compound	symmetry	theory	net spin moment [μ_B/atom]
Cu2ReBr6	P21/c	r2SCAN+rVV10	0.0
Ca4Ag4Bi4Ge4(OH)3Se14Cl	P21/m	r2SCAN+rVV10	0.0
Sr4CeO6	R-3c	DFT (r2SCAN)	0.0
TiTaPd6	P63/mmc	DFT (r2SCAN)	0.0
Ce3Ni3Sb4	I-43d	DFT (r2SCAN)	0.0
MgRuSn	Cmcm	DFT (r2SCAN)	0.0
NaNb2O5	Cmcm	DFT (r2SCAN)	0.0
Cu3ZnTi24Se48Br	Pm	r2SCAN+rVV10	0.0
AgCd2InSe4	I-42m	DFT (r2SCAN)	0.0
NaLaTa2O7	Imma	DFT-PBEsol	0.0
MgScSi2Te6	R3	r2SCAN+rVV10	0.0
Li2BaHfS4	I-42m	r2SCAN+rVV10	0.0